Formula	Space group	Case	Theory	Remark	Result
W4STe7	P3m1	neutral S-on-Te antisite (site 1 of 7), 36-atom cell	r2SCAN+rVV10	-	mean radial displacement of the defect's first coordination shell (positive outward) -0.114 angstrom; maximum change in position of a host atom 0.117 angstrom
Ag₃In	Fmmm	-	PBEsol	-	calculated band gap 0.0 eV
CdHgGeSiP₄	I4̄	-	PBEsol	-	formation energy from the elements -0.1 eV atom⁻¹
SrMg₄	I4/m	-	r2SCAN+SOC	-	calculated band gap 0.0 eV
(010) Ti₂VN₃ surface	P2₁/m	7.4 Å thick film	r2SCAN	-	calculated band gap 0.0 eV
TaB	Cmcm	Cl atom occupying a B lattice site (ClB), 7.14% Cl-doped	r2SCAN	-	DOS within ~0.4 eV of EF 0.277 states/eV per atom
elpasolite Cs₂NaUCl₆	-	-	BLYP+U	doubtful: the run may have ended in a false, metastable or unconverged electronic or spin state	largest single-site spin moment (m_max) 2.959 μ_B
AlAs	-	Pb atom occupying an Al lattice site (PbAl), site fraction 1/27	MACE-MPA-0 (machine-learned potential)	-	substitution energy E_sub 1.8 eV
YPd₅Sn	P4/mmm	neutral vacant Pd site (VPd) (12-fold site), supercell of 28 atoms	r2SCAN	-	DOS within ~0.4 eV of EF 0.209 states/eV per atom
AlVO₄	F4̄3m	-	GW (G0W0 from r2SCAN)	-	calculated largest spacing between adjacent energy levels near the Fermi level 6.543 eV; calculated ε(lowest unoccupied) − ε(highest occupied) 6.543 eV
moncheite (PtTe₂)	-	Nb atom occupying a Pt lattice site (NbPt), 16.7% Nb-doped	MS0	-	DOS within ~0.4 eV of EF 0.347 states/eV per atom
Sc3SnCN	P-3m1	S substituting for N, 1 in 6	HSE06	-	DOS within ~0.4 eV of EF 0.292 states/eV per atom
Fe3Ir	Fm-3m	Al substituting for Fe (next to 8 Fe), 1 in 24	r2SCAN+rVV10	-	substitution energy E_sub -0.4 eV
HfMoCr₄	F4̄3m	Zr atom occupying a Hf lattice site (ZrHf), site fraction 1/4	r2SCAN	-	lattice constant a 6.915 angstrom; average distance from the impurity site to the 16 nearest atoms 2.908 angstrom; per-atom volume change ΔV/V0 0.307 %
(110) CoFe surface	Pm3̄m	4.0 Å thick film	LDA	-	work function 5.2 eV
In₆SnP₄As₂Sb	C2	dopant pair: middle	PBEsol	doubtful: the reference from which the result counts may be unsound	pair binding energy (negative = bound) 0.006 eV
(100) HfS surface	I4₁md	11.8 Å thick film	r2SCAN+SOC	doubtful: it includes the strain energy of another functional's geometry	surface energy γ 1.7 J/m2
(010) marcasite-type CoSe₂ surface	-	17.2 Å thick film	HSE06	-	DOS within ~0.2 eV of EF 0.363 states/eV per atom
BaSr3V2O8	Amm2	-	HSE06	-	magnetic moment 0.1 μB per atom
Sr₂MgRhO₆	R3̄	S atom occupying an O lattice site (SO), site fraction 1/18	OFR2	not the ground state; doubtful: it includes the strain energy of another functional's geometry	substitution energy E_sub 2.3 eV
Pt8Sn	I4/mmm	(001) surface, 4.0 Å film	PBEsol	-	work function 5.5 eV
CoPd₅	R32	-	PBEsol+DMFT	-	largest lasting magnetic moment of any d shell in the paramagnetic regime 1.926 μ_B; largest instantaneous d-shell moment m_inst 2.049 μ_B
InGaAlP₃	P1	neutral P-on-In antisite defect (PIn) (site 1 of 2), supercell of 24 atoms	HSE12s	-	calculated largest spacing between adjacent energy levels near the Fermi level 0.993 eV; calculated ε(lowest unoccupied) − ε(highest occupied) 0.993 eV
PdSeO3	P21/m	-	LDA	doubtful: it includes the strain energy of another functional's geometry	formation energy from the elements -0.8 eV atom⁻¹
Cd₅HgO₆	C2/m	Ga atom occupying a Cd lattice site (GaCd) (site 2 of 3), site fraction 1/15	r2SCAN	-	DOS within ~0.4 eV of EF 0.038 states/eV per atom
(100) LiRuO₃ surface	Pnma	10.3 Å thick film	r2SCAN+D3(BJ)-ATM	-	DOS within ~0.2 eV of EF 0.584 states/eV per atom
Cu₄Mg₂SiGeSe₄S₄	Amm2	-	HSE06	-	ρ 4.235 g/cc; mean nearest-neighbour distance 2.292 angstrom; lattice constant a 7.845 angstrom; unit-cell parameter b 7.896 angstrom; unit cell dimension c 10.73 angstrom; mean S–neighbor distance (4 nearest neighbors) 2.330 angstrom
Fe2Pd9Bi	P4/mmm	Au substituting for Pd (site 2 of 4), 1 in 18	SevenNet-l3i5 (machine-learned potential)	-	substitution energy E_sub 0.1 eV
Ca₂BiSbO₇	Imma	-	PBEsol	-	formation energy from the elements -2.0 eV atom⁻¹
NdIrInAl₂Ga₂	P4̄m2	-	mBEEF	-	magnetic moment 0.5 μB per atom
MnGaGe	P4/nmm	Pt atom occupying a Ge lattice site (PtGe), site fraction 1/8	PET-OMat-S (machine-learned potential)	-	substitution energy E_sub -0.5 eV
HgZnS₂	-	slab model of the (100) surface, thickness ≈ 10 Å, indices referred to the ordered cell, Te substituted for the outermost S	HISS+SOC	-	calculated band gap 2.5 eV